Simulation summary

Mn$_4$FeGa (C2/m, monoclinic) by DFT (r2SCAN) → logarithmic volume derivative of the magnetic moment 0.80, bulk modulus (K) 98.9 GPa
Au$_2$Am(SO$_4$)$_4$ (C2/m, monoclinic) by DFT (r2SCAN) → saturation magnetization 0.25 T
MgAl$_5$ (P1, triclinic) by DFT (r2SCAN) → average QTAIM atomic volume of Mg 6.1 Å^3, average QTAIM atomic volume of Al 19.1 Å^3
Ag$_2$TiIn (Fm-3m, cubic) by DFT (r2SCAN) → logarithmic volume derivative of the magnetic moment 2.67, bulk modulus (K) 103 GPa
ScPd7P2 (I4/mmm) by DFT (r2SCAN) → enthalpy of formation -0.70 eV per atom
alpha-CoI$_2$ by r²SCAN+U+rVV10 → K$_0$ 22 GPa
Mg3Au4Zn7 (C2/m) by DFT (r2SCAN) → absorption cross section per unit volume of a small sphere in water from 400 to 700 nm 12 μm²/μm³, absorption cross section per unit volume of a small sphere in water from 700 to 1350 nm 2.8 μm²/μm³
La[B(OH)$_4$](SO$_4$)·H$_2$O (P-1, triclinic) by r²SCAN+rVV10 → hole effective density of states (Nv) at 300 K 2e+21 per cm³, E(VB) − E(VB−1) 0.00 eV